First-principles data

Co2NiPtSi4 (Pmm2), 1 + 1 superlattice by PBEsol → average distance between Pt and its 6 nearest neighbours 2.447 angstrom